{"compound": "Bi2In2Sb2Te9", "space_group": "C2/m", "method": "HSE06+D3(BJ)", "computed energy band gap [eV]": 0.27}
{"compound": "ZrTaSn₂Te₈", "space_group": "P2/m", "method": "r²SCAN+rVV10", "computed energy band gap [eV]": 0.00}
{"compound": "Cd₂InSbO₆", "space_group": "R3", "method": "DFT-PBEsol", "remark": "doubtful: two programs disagree under PBEsol", "computed energy band gap [eV]": 0.67}
{"compound": "CuSiS₂Se", "space_group": "C2/m", "system": "+3.6% biaxial strain in the (001) plane, other dimensions held", "method": "r²SCAN+rVV10", "average nearest-neighbor distance [Å]": 2.208, "shortest bond length from Se to its first coordination sphere [Å]": 2.283, "longest Se–neighbour distance in the first coordination sphere [Å]": 2.452}